When the (001) surface plane of YCoAl2 (No. 63) (t_film = 14.0 Å) is calculated with MACE-MPA-0 (machine-learned potential), the γ_surf is 1.58 J/m2. We ran PET-OMAD-S (machine-learned potential) on the (100) surface plane of Mg2InBi (No. 59) (t_film = 8.0 Å) and found that its γ_surf is 0.39 J/m2.